Calculations on P on Al's site in wurtzite AlN (space group P63mc) (charge +2, no free-carrier scattering, 1e20 defects/cm³) with HSE06 (partly with r²SCAN force constants) + T-matrix and Boltzmann transport (remark: the same calculation in r2SCAN missed its lab check on dopants that give free carriers; the defect's scattering is probably a little low) yield a lattice thermal conductivity perpendicular to the c axis at 300 K of 266 W/m·K and a lattice contribution to the thermal conductivity in the c direction at 300 K of 238 W/m·K. Calculations on W on Si's site in 4H-SiC (space group P63mc) (4H polytype, quasi-cubic (k) Si site, charge +2, no free-carrier scattering, 1e20 defects/cm³) with r²SCAN + T-matrix and Boltzmann transport (remark: this method missed its lab check on dopants that give free carriers; the defect's scattering is probably a little low) yield a lattice thermal conductivity perpendicular to the c axis at 300 K of 131 W/m·K and a lattice contribution to the thermal conductivity in the c direction at 300 K of 115 W/m·K. Calculations on a substitutional arsenic impurity at the oxygen site (AsO) in baddeleyite-type HfO$_{2}$ (O site with CN = 3, As off-center, q = -1, excl. free-carrier scattering, direction-averaged) with r²SCAN + T-matrix and Boltzmann transport (remark: this method missed its lab check on dopants that give free carriers; the defect's scattering is probably a little low; the host's anharmonic force constants fit less well than usual) yield a k$_{L}$ (300 K, defect conc. 1e17 cm⁻³) of 13.0 W/m·K, a phonon thermal conductivity at 300 K and a defect density of 1 × 10¹⁸ cm⁻³ of 13.0 W/m·K, a lattice thermal conductivity κ$_{l}$ (300 K, 1e19 defects/cm³) of 12.4 W/m·K, a lattice heat conductivity for 1 × 10²⁰ defects per cubic centimetre at 300 K of 9.39 W/m·K and a 300 K lattice thermal conductivity at a defect density of 1E21 cm-3 of 4.57 W/m·K. Calculations on a substitutional tungsten impurity at the aluminum site (WAl) in cubic AlP (net charge: +1, unpaired electrons: 2, free-carrier scattering omitted) with PBEsol (partly with r²SCAN force constants) + T-matrix and Boltzmann transport (remark: the same calculation in r2SCAN missed its lab check on dopants that give free carriers; the defect's scattering is probably a little low; leaves out scattering by the defect's spin or reorientation) yield a k$_{L}$ (300 K, defect conc. 1e17 cm⁻³) of 81.7 W/m·K, a phonon thermal conductivity at 300 K and a defect density of 1 × 10¹⁸ cm⁻³ of 76.0 W/m·K, a lattice thermal conductivity κ$_{l}$ (300 K, 1e19 defects/cm³) of 58.7 W/m·K, a lattice heat conductivity for 1 × 10²⁰ defects per cubic centimetre at 300 K of 30.5 W/m·K and a 300 K lattice thermal conductivity at a defect density of 1E21 cm-3 of 9.26 W/m·K. Calculations on an interstitial arsenic atom (As$_\text{i}$) in C (space group Fd$\bar{3}$m) (charge state +2, 1 unpaired electron, free-carrier scattering neglected) with PBEsol (partly with r²SCAN force constants) + T-matrix and Boltzmann transport (remark: the same calculation in r2SCAN missed its lab check on dopants that give free carriers; leaves out scattering by the defect's spin or reorientation; from a small supercell, whose images affect the defect strongly) yield a k$_{L}$ (300 K, defect conc. 1e17 cm⁻³) of 2280 W/m·K, a phonon thermal conductivity at 300 K and a defect density of 1 × 10¹⁸ cm⁻³ of 2020 W/m·K, a lattice thermal conductivity κ$_{l}$ (300 K, 1e19 defects/cm³) of 1200 W/m·K and a lattice heat conductivity for 1 × 10²⁰ defects per cubic centimetre at 300 K of 388 W/m·K. With r²SCAN + T-matrix and Boltzmann transport, we obtain for a substitutional phosphorus impurity at the aluminum site (PAl) in alpha-Al$_{2}$O$_{3}$ (space group R$\bar{3}$c) (+2 charge state, 1 × 10²⁰ defects per cm³, excluding scattering by free carriers, isotropic average) (remark: this method missed its lab check on dopants that give free carriers) a lattice thermal conductivity at 300 K with defect scattering from the mass difference only of 39.4 W/m·K. With r²SCAN + T-matrix and Boltzmann transport, we obtain for Ge on Ga's site in zinc-blende GaAs (space group F-43m) (charge +1, no free-carrier scattering, 1e20 defects/cm³) (remark: this method missed its lab check on dopants that give free carriers) a lattice thermal conductivity at 300 K with defect scattering from the mass difference only of 42.5 W/m·K. Calculations on a substitutional magnesium impurity at the indium site (MgIn) in ZnInGaO$_{4}$ (space group R3m) (ordered host, defect charge -1, defect density 1E20/cm³, carrier scattering of phonons omitted, direction-averaged) with PBEsol (partly with r²SCAN force constants) + T-matrix and Boltzmann transport (remark: the same calculation in r2SCAN missed its lab check on dopants that give free carriers; the real, disordered material conducts heat much less well) yield a lattice thermal conductivity at 300 K with defect scattering from the mass difference only of 21.6 W/m·K. With r²SCAN + T-matrix and Boltzmann transport, we obtain for substitutional arsenic (AsSi) in diamond cubic Si (charge state +1, free-carrier scattering neglected, defect concentration 1 × 10²⁰ cm⁻³) (remark: this method missed its lab check on dopants that give free carriers) a phonon thermal conductivity k$_{ph}$ at 300 K for a Casimir length of 20 nm of 14.5 W/m·K, a phonon thermal conductivity k$_{ph}$ at 300 K for a Casimir length of 100 nm of 30.2 W/m·K and a phonon thermal conductivity k$_{ph}$ at 300 K for a Casimir length of 1000 nm of 51.8 W/m·K. With r²SCAN + T-matrix and Boltzmann transport, we obtain for a substitutional boron impurity at the gallium site (BGa) in monoclinic Ga$_{2}$O$_{3}$ (B shifted from the tet. Ga position on relaxation, uncharged, defect conc. 1E20 cm-3, directional avg.) (remark: this method missed its lab check) a lattice thermal conductivity at 300 K with defect scattering from the mass difference only of 17.9 W/m·K and a lattice thermal conductivity at 300 K with defect scattering from force-constant changes only of 15.9 W/m·K. Calculations on a substitutional oxygen impurity at the phosphorus site (OP) in zinc-blende GaP (charge state -1, free-carrier scattering neglected, defect concentration 1 × 10²⁰ cm⁻³) with HSE06 (partly with r²SCAN force constants) + T-matrix and Boltzmann transport (remark: the same calculation in r2SCAN missed its lab check on dopants that give free carriers; the defect's scattering is probably a little low; from a small supercell, whose images affect the defect strongly) yield a lattice thermal conductivity at 300 K with defect scattering from force-constant changes only of 35.4 W/m·K. Calculations on Nb on Ga's site in wurtzite GaN (space group P63mc) (charge +2, no free-carrier scattering, 1e20 defects/cm³, averaged over directions) with r²SCAN + T-matrix and Boltzmann transport (remark: this method missed its lab check on dopants that give free carriers; the defect's scattering is probably a little low) yield a lattice thermal conductivity at 300 K with defect scattering from force-constant changes only of 161 W/m·K. Calculations on a substitutional bromine impurity at the oxygen site (BrO) in rock-salt MgO (charge state +1, free-carrier scattering neglected, defect concentration 1 × 10²⁰ cm⁻³) with PBEsol (partly with r²SCAN force constants) + T-matrix and Boltzmann transport (remark: the same calculation in r2SCAN missed its lab check on dopants that give free carriers) yield a lattice thermal conductivity at 300 K with defect scattering from the mass difference only of 45.1 W/m·K. Calculations on a substitutional sodium impurity at the boron site (NaB) in cubic BN (charge state -2, free-carrier scattering neglected, defect concentration 1 × 10²⁰ cm⁻³) with r²SCAN + T-matrix and Boltzmann transport (remark: this method missed its lab check on dopants that give free carriers; the defect's scattering is probably a little low) yield a phonon thermal conductivity k$_{ph}$ at 300 K for a Casimir length of 20 nm of 53.4 W/m·K, a phonon thermal conductivity k$_{ph}$ at 300 K for a Casimir length of 100 nm of 122 W/m·K and a phonon thermal conductivity k$_{ph}$ at 300 K for a Casimir length of 1000 nm of 207 W/m·K. With r²SCAN + T-matrix and Boltzmann transport, we obtain for an interstitial iron atom (Fe$_\text{i}$) in β-Si$_{3}$N$_{4}$ (defect conc. 1E20/cm3, q = +1, 3 unpaired e⁻, directional avg., excl. free-carrier scattering) (remark: this method missed its lab check on dopants that give free carriers; the defect's scattering is probably a little low; leaves out scattering by the defect's spin or reorientation; this method makes the pure crystal's conductivity far too high) a phonon thermal conductivity k$_{ph}$ at 300 K for a Casimir length of 20 nm of 23.3 W/m·K, a phonon thermal conductivity k$_{ph}$ at 300 K for a Casimir length of 100 nm of 56.9 W/m·K and a phonon thermal conductivity k$_{ph}$ at 300 K for a Casimir length of 1000 nm of 105 W/m·K. With r²SCAN + T-matrix and Boltzmann transport, we obtain for Ge on In's site in zinc-blende InP (space group F-43m) (charge +1, no free-carrier scattering, 1e20 defects/cm³) (remark: this method missed its lab check on dopants that give free carriers; the defect's scattering is probably a little low) a lattice thermal conductivity at 300 K with defect scattering from force-constant changes only of 42.5 W/m·K.